First-principles data

According to r²SCAN, CaTiO3 (calcium titanium oxide) (space group R3c) (remark: without LO-TO splitting) has a highest zone-center phonon frequency of 832 cm-1. At the r2SCANh level, Ta2Lu3NaCs4O12 (space group P2_12_12) (remark: without LO-TO splitting) shows a highest zone-center phonon frequency of 717 cm-1.